r2SCAN with HSE06 band edges run on CuGeAsS (space group R3m), H at an interstitial site, at the allowed chemical potentials that minimize its formation energy finished: ΔE_f(q = +1) with the Fermi energy at the VBM = 1.34 eV, ΔE_f(q = 0) with the Fermi energy at the VBM = 1.71 eV, ΔE_f(q = -1) with the Fermi energy at the VBM = 2.55 eV
r2SCAN with HSE06 band edges run on BaCu4S3 (space group Cmcm), P on S's site, site 4c at 0 0.94 0.25, in the growth that favours it most (remark: The perfect crystal gains by a distortion that a defect or a carrier set off in another calculation, so it is probably unstable at 0 K, and these numbers are for the undistorted form) finished: ΔE_f(q = 0) with the Fermi energy at the VBM = 1.14 eV, ΔE_f(q = -1) with the Fermi energy at the VBM = 1.16 eV
r2SCAN with HSE06 band edges run on α-cristobalite GeO2 (space group P41212), interstitial O, in the growth that favours it most finished: ΔE_f(q = +2) with the Fermi energy at the VBM = 0.55 eV, ΔE_f(q = +1) with the Fermi energy at the VBM = 1.35 eV, ΔE_f(q = 0) with the Fermi energy at the VBM = 2.96 eV, ΔE_f(q = -1) with the Fermi energy at the VBM = 6.54 eV, ΔE_f(q = -2) with the Fermi energy at the VBM = 10.20 eV
r2SCAN with HSE06 band edges run on ternary skutterudite Rh₂Ge₃Se₃, missing Se atom, 18f site at (0.02, 0.19, 0.33), most favorable growth conditions for the defect finished: ΔE_f(q = +2) with the Fermi energy at the VBM = 2.63 eV, ΔE_f(q = +1) with the Fermi energy at the VBM = 2.60 eV, ΔE_f(q = 0) with the Fermi energy at the VBM = 2.53 eV, ΔE_f(q = -1) with the Fermi energy at the VBM = 3.24 eV
r2SCAN with HSE06 band edges run on Ba₂InO₃F (space group P4/nmm), missing Ba atom, 2c site at fractional coordinates (0.25, 0.25, 0.38), growth optimized for forming this defect (remark: further charges may be stable) finished: ΔE_f(q = +2) with the Fermi energy at the VBM = 4.26 eV, ΔE_f(q = -1) with the Fermi energy at the VBM = 3.81 eV, ΔE_f(q = -2) with the Fermi energy at the VBM = 4.58 eV
r2SCAN with HSE06 band edges run on Zn₂TeS (space group Cm), F dopant on a S site, Wyckoff 2a (0.92, 0, 0.28), at the chemical potential limit that most favors the defect finished: ΔE_f(q = +1) with the Fermi energy at the VBM = 0.16 eV, ΔE_f(q = 0) with the Fermi energy at the VBM = 1.83 eV, ΔE_f(q = -1) with the Fermi energy at the VBM = 2.77 eV
r2SCAN with HSE06 band edges run on Ag2TeS3 (space group Cc), Ag on Te's site, in the growth that favours it most finished: ΔE_f(q = -3) with the Fermi energy at the VBM = 5.69 eV
r2SCAN+rVV10 with HSE06 band edges run on InSbSe (space group Pm), N on Se's site, site 1a at 0.6 0 0.86, in the growth that favours it most finished: ΔE_f(q = +1) with the Fermi energy at the VBM = 3.19 eV, ΔE_f(q = 0) with the Fermi energy at the VBM = 2.75 eV, ΔE_f(q = -1) with the Fermi energy at the VBM = 3.01 eV